First-principles data

YInSc₄N₆ in Cmmm | DFT-LDA (remark: doubtful: the gap is so narrow that the bands may be inverted) | orientationally averaged effective hole mass (harmonic average): 0.363 m_e